Compound, Space group, Theory, "Energy of mixing ΔE_mix (reference states: Cu₂HgSiS₄ and Cu₂HgGeS₄, both in space group Pmn21) [meV/atom]"
Cu4Hg2SiGeS8, Pm, LDA, 1.013